silicon, substitutional Bi dopant complexed with a substitutional Te dopant, μ_tot(q = +3) = 0 μB, μ_tot(q = +2) = 1 μB
functional: DD-r2SCAN + one-dimensional multiphonon theory with HSE06 coupling
remark: one charge is never the lowest (negative U); the pair isn't bound at some charges; such values missed their lab check badly, and real capture can be far faster
direct multiphonon capture cross-section at 300 K (hole capture at charge +2): 3.3e-18 cm²

zircon-type hafnium orthosilicate, Si on the Hf site, μ_tot(q = -1) = 1 μB, μ_tot(q = -2) = 0 μB
functional: r2SCAN + one-dimensional multiphonon theory with HSE06 coupling
remark: the repulsion is overstated; such values missed their lab check badly, and real capture can be far faster
direct multiphonon capture cross-section at 300 K (electron capture at charge -1): 1.4e-19 cm²

monoclinic gallium(III) oxide, Li-for-Ga substitution complexed with the H interstitial, Ga sublattice position coordinated by 4 O atoms, mean separation 1.84 Å, total spin magnetization 1 μB (charge state 0), 0 μB (charge state -1)
functional: HISS + one-dimensional multiphonon theory with HSE06 coupling
remark: the host also self-traps holes; from an extrapolated curve; near or past the s-wave limit, so it only shows fast capture; such values missed their lab check badly, and real capture can be far faster
direct multiphonon capture cross-section at 300 K (hole capture at charge -1): 2.8e-14 cm²

rutile (titania), Cu-for-Ti substitution, μ_tot(q = -2) = 1 μB, μ_tot(q = -3) = 0 μB
functional: r2SCAN + one-dimensional multiphonon theory with HSE06 coupling
remark: depends on the cell's size; the host also self-traps holes; from an extrapolated curve; other routes probably dominate; such values missed their lab check badly, and real capture can be far faster
direct multiphonon capture cross-section at 300 K (hole capture at charge -3): 1.9e-24 cm²

zinc(II) selenide, Sn-for-Zn substitution, μ_tot(q = +2) = 0 μB, μ_tot(q = +1) = 1 μB
functional: HISS + one-dimensional multiphonon theory with HSE06 coupling
remark: from an extrapolated curve; other routes probably dominate; such values missed their lab check badly, and real capture can be far faster
direct multiphonon capture cross-section at 300 K (electron capture at charge +2): 4.6e-16 cm²

bixbyite indium(III) oxide, Ga-for-In substitution complexed with an In vacancy, In sites: CN = 6 to O, d_avg = 2.19 Å, and CN = 6 to O, d_avg = 2.19 Å, M = 1 μB (q = -2), 0 μB (q = -3), metastable at q = -3
functional: DD-r2SCAN + one-dimensional multiphonon theory with HSE06 coupling
remark: one charge is never the lowest (negative U); the host also self-traps holes; from an extrapolated curve; other routes probably dominate; such values missed their lab check badly, and real capture can be far faster
direct multiphonon capture cross-section at 300 K (hole capture at charge -3): 1e-18 cm²

IGZO [P2/m, #10], Li-for-Zn substitution complexed with a Sn-for-In substitution, cations ordered, In site, first shell of 6 O with mean distance 2.19 Å, m_tot = 2 μB at q = +2 and 1 μB at q = +1
functional: HSE06 + one-dimensional multiphonon theory
remark: the pair isn't bound at some charges; one charge would lose its carrier to a band; from an extrapolated curve; such values missed their lab check badly, and real capture can be far faster
direct multiphonon capture cross-section at 300 K (hole capture at charge +1): 1.5e-22 cm²
direct multiphonon capture cross-section at 450 K (hole capture at charge +1): 7.5e-21 cm²
direct multiphonon capture coefficient at 300 K (hole capture at charge +1): 1.2e-15 cm³/s
activation energy of the capture cross-section near 300 K (hole capture at charge +1): 0.29 eV

alpha-Al2O3 [R-3c], La on Al's site next to a vacancy of O, net spin 1 μB at charge -1 and 0 μB at charge -2
functional: HISS + one-dimensional multiphonon theory with HSE06 coupling
remark: the spin is unsure; depends on where the coupling is taken; such values missed their lab check badly, and real capture can be far faster
direct multiphonon capture cross-section at 300 K (electron capture at charge -1): 3.5e-18 cm²

tetragonal rutile stannic oxide, C-for-O substitution, spin moment 0 μB at q = +4, 1 μB at q = +3, metastable structure at q = +4 and +3
functional: DD-r2SCAN + one-dimensional multiphonon theory with HSE06 coupling
remark: it has rearranged away from the named sites; one charge is never the lowest (negative U); the same atoms are lower as another defect; an unsure charge correction; from an extrapolated curve; such values missed their lab check badly, and real capture can be far faster
direct multiphonon capture cross-section at 300 K (electron capture at charge +4): 1.1e-13 cm²

wurtzite AlN [P63mc], Ga on Al's site next to a vacancy of Al, net spin 2 μB at charge +1 and 3 μB at charge 0
functional: HISS + one-dimensional multiphonon theory with HSE06 coupling
remark: may be a broken-symmetry spin state; the carrier changes its orbital on the way; such values missed their lab check badly, and real capture can be far faster
direct multiphonon capture cross-section at 300 K (hole capture at charge 0): 7.8e-17 cm²

hexagonal lanthana [P-3m1, #164], C-for-O substitution, total magnetic moment 0 μB for q = +4 and 1 μB for q = +3, metastable configuration at q = +3
functional: r2SCAN + one-dimensional multiphonon theory with HSE06 coupling
remark: it has rearranged away from the named sites; one charge is never the lowest (negative U); from an extrapolated curve; near or past the s-wave limit, so it only shows fast capture; depends on where the coupling is taken; such values missed their lab check badly, and real capture can be far faster
direct multiphonon capture cross-section at 300 K (electron capture at charge +4): 8.2e-14 cm²